Computed values

Ti3TlC (Pm-3m) by optB88-vdW → lowest zone-center optical phonon frequency (negative if imaginary) 139.2 cm^-1
ordered Cd0.5Zn0.5Se (P3m1) by GGA-PBEsol → lowest zone-center optical phonon frequency (negative if imaginary) 39.87 cm^-1
ordered Mg0.5Zn0.5O (R3m), under biaxial strain of -0.75% in the (10-10) plane by PET-OMAD-S (machine-learned potential) → lowest zone-center optical phonon frequency (negative if imaginary) 112.8 cm^-1
YAlN2 (P4/mmm) by GGA-PBEsol → lowest zone-center optical phonon frequency (negative if imaginary) -308.7 cm^-1
MnRu4 (R-3m) by MACE-MPA-0 (machine-learned potential) → lowest zone-center optical phonon frequency (negative if imaginary) 81.73 cm^-1
SnO, sheet, -1% biaxial strain in its plane by GGA-PBEsol → lowest zone-center optical phonon frequency (negative if imaginary) 107.0 cm^-1
L10 NiFe (P4/mmm), uniaxial [001] strain of +1.5%, laterally clamped by CHGNet 0.3.0 (machine-learned potential) → lowest zone-center optical phonon frequency (negative if imaginary) 132.2 cm^-1
ScCu2GaO4 (P-3m1) by r2SCAN meta-GGA → lowest zone-center optical phonon frequency (negative if imaginary) 52.60 cm^-1
ScAlO3 (C2/c) by GGA-PBE → lowest zone-center optical phonon frequency (negative if imaginary) -199.6 cm^-1
ZrSe2, sheet by GGA-PBEsol → lowest zone-center optical phonon frequency (negative if imaginary) 102.5 cm^-1
Zn3SSeTe (P3m1) by PET-MAD-S 1.6 (machine-learned potential) → lowest zone-center optical phonon frequency (negative if imaginary) 47.57 cm^-1
TlRbSn2I6 (P4/mmm) by PET-OMat-S (machine-learned potential) → lowest zone-center optical phonon frequency (negative if imaginary) -33.80 cm^-1